The (010) surface of YbH2O2Cl (space group P21/m) (7.0 Å film) was studied in HSE06 (remark: doubtful; 4f levels left out), where its computed min. direct gap equals 5.992 eV. The (10-10) surface of V2GaC (space group P63/mmc) (10.0 Å film) was studied in r2SCAN+SOC, where its density of states within about 0.2 eV of the Fermi energy equals 0.730 states/eV per atom. MgAg3In3 (space group R-3) was studied in PET-OMAD-S (machine-learned potential), where its c44 equals 26.34 GPa, its VRH Poisson's ratio equals 0.310, its isotropic aggregate V_P equals 3.561 km s⁻¹, its v_t (polycrystal) equals 1.869 km s⁻¹ and its Debye temperature from elastic constants equals 223.3 K. Within r2SCAN, a (100) slab of GaCo4Mn3 (space group I4/mmm) (film 6.0 angstroms in thickness) is found to have a mean nearest-neighbour (NN) spacing of 2.435 Å, a separation of the film's two opposite outermost atomic planes of 4.193 Å and a smallest interatomic separation of 2.409 Å. A (11-20) slab of ScKSeTe (space group R3m) (film 6.1 angstroms in thickness) was studied in HSE06, where its IP equals 4.70 eV. Within r2SCAN, Ti substituting for Mo in MoAl5 (space group P6322) (1 in 6) is found to have a density of states within about 0.4 eV of the Fermi energy of 0.259 states/eV per atom. A (110) slab of CuAu2Ta (space group P4mm) (film 8.1 angstroms in thickness) was studied in r2SCAN, where its E_vac − E_F equals 4.58 eV. A (10-10) slab of In2Au5Sb2 (space group P-3m1) (film 14.2 angstroms in thickness) was studied in PBEsol, where its E_vac − E_F equals 4.47 eV. Ru5Si3 (space group P63/mcm) was studied in HSEsol, where its density of states within about 0.4 eV of the Fermi energy equals 0.443 states/eV per atom. Within PBEsol, GaRaAs (space group P3m1) is found to have a c44 of 37.27 GPa, a VRH Poisson's ratio of 0.270, an isotropic aggregate V_P of 3.141 km s⁻¹, a v_t (polycrystal) of 1.763 km s⁻¹ and a Debye temperature from elastic constants of 189.3 K. The (110) surface of V5Cr4Zn (space group P4/mmm) (6.2 Å film) was studied in HISS (remark: doubtful: it includes the strain energy of another functional's geometry), where its γ_surf equals 3.15 J m⁻². Within r2SCAN, Sn substituting for Ga in LaPd4Ga (space group Cmmm) (25% Sn) is found to have a density of states within about 0.4 eV of the Fermi energy of 0.366 states/eV per atom. Within r2SCAN, a neutral H interstitial defect in In6Au4Ba (space group P-6m2) (supercell of 33 atoms) is found to have a density of states within about 0.4 eV of the Fermi energy of 0.341 states/eV per atom. Within LDA, a sheet of HRhS2 (space group Pmn21) (1 layer) is found to have an IP of 5.50 eV. hexagonal cesium trichlorovanadate(II) (space group P63/mmc) was studied in HSEsol (remark: not the ground state), where its magnetic moment per atom equals 0.60 Bohr magnetons per atom. Within r2SCAN, a neutral Cu-on-In antisite (10-fold site) in CuIn2 (space group I41/acd) (24-atom cell) is found to have a density of states within about 0.4 eV of the Fermi energy of 0.305 states/eV per atom.